Computed values

With r²SCAN+rVV10, we obtain for the reaction Ti-O + HCl → Ti-Cl + H-O of one molecule with one Ti-O bond in a-SrTiO<sub>3</sub> (at one 1.8 Å bond picked as typical, with the attacked Ti bonded to 4 O, and the leaving O to 1 Ti and 3 Sr at angles of 109°, 114° and 124° to the bond, before the molecule comes) (remark: a learned potential made the glass) a Bader charge of the attacked Ti of 2.15 e and a Bader charge of the leaving O of -1.32 e.